Simulation summary

wurtzite BeO [P63mc], Sc on Be's site | DFT (r2SCAN) (remark: may be far off, from a poor partition) | Bader charge of the Sc atom in charge state +1 2.01 e | Bader charge of the Sc atom in charge state 0 1.53 e | Bader charge of the Sc atom in charge state -1 1.11 e | Bader charge of the Sc atom in charge state -2 1.29 e | Bader charge of the Sc atom in charge state -3 1.38 e
ordered Hf0.5Zr0.5O2 [P2_1], Sc incorporated on the Hf sublattice, chemically ordered alloy | DFT (r2SCAN) | Bader charge of the Sc atom in charge state +1 2.11 e | Bader charge of the Sc atom in charge state -1 2.14 e